First-principles data

Formula & Symmetry & Case & Method & Remark & Result \\
\hline
Pd3Zn & I4/mmm & - & r²SCAN & without LO-TO splitting & highest zone-center phonon frequency 217 cm-1 \\
Co2RhNi3Cd6 & Immm & - & GGA-PBEsol & doubtful: two programs disagree under PBEsol & spin polarisation near the Fermi level -10.65 % \\
ordered AlAs$_{0.5}$Sb$_{0.5}$ & P$\bar{4}$m2, No. 115 & ε$_{biax}$ = +2.4% in the (001) plane, all other strains zero & PET-OMAD-S (machine-learned potential) & - & lowest optical phonon at the zone centre (negative if imaginary) 84.90 cm⁻¹ \\
tetragonal AgInCl4 & I-4 & at a pressure of 3 GPa & HISS+SOC & - & volume 26 Å³/atom \\
NiPdNbTa & P4mm, No. 99 & - & PET-OMat-S (machine-learned potential) & without LO-TO splitting & highest zone-center phonon frequency 217 cm-1 \\
δ-Sb$_2$Te & - & +1.5% equibiaxial strain in (10$\bar{1}$0) & LDA+SOC & - & density of states within about 0.2 eV of the Fermi level 0.082 states/eV per atom \\
quaternary Heusler SnNiCoMn & F$\bar{4}$3m, No. 216 & ε$_{biax}$ = +1% in the (001) plane, all other strains zero & HISS & - & density of states within about 0.2 eV of the Fermi level 0.178 states/eV per atom; spin polarisation near the Fermi level 29.82 %; largest spin moment on one atom 4.287 μB; energy relative to the unstrained cell 2.399 meV/atom; mean in-plane stress, positive in tension 2.458 GPa \\
TiTa$_5$CN$_5$ & P3m1, No. 156 & - & HSE & - & volume 11 Å³/atom \\